Simulation summary

Crystal  Symmetry  Case  expt.  Functional  Remark  Result
tetragonal MnSn2  I4/mcm  +2.4% biaxial strain in the (110) plane  unstrained MnSn2 (tetragonal, I4/mcm): ordered moment 2.3 μB (for Mn, neutron diffraction)  r2SCAN  -  density of states N(E) averaged over approximately EF ± 0.2 eV 0.576 states/eV per atom; electron spin polarization in an energy window around EF -32.52 %; largest atomic spin magnetic moment 3.763 Bohr magnetons; energy relative to the unstrained structure 7.606 meV/atom; mean in-plane normal stress in the tension-positive convention 2.343 GPa
monoclinic MgCd2Hg2Se5  C2/m  -  -  PET-OMAD-S (machine-learned potential)  -  polycrystalline shear modulus in the Voigt-Reuss-Hill approximation 26.32 GPa; modulus of elasticity (Hill average) 69.44 GPa; polycrystalline Poisson's ratio ν (Hill average) 0.319; isotropic aggregate VP 3.563 km/s; transverse acoustic velocity vT in polycrystalline form 1.835 km/s; Debye temperature (elastic) 217.7 K
tetragonal Y3Os2Au  P4/mmm  -  -  HSE06  -  cell volume per atom 20.7 Å³ per atom
Hf2GeSiO8  I-4  -  -  SCAN  doubtful: it includes the strain energy of another functional's geometry  E_form -3.18 eV/atom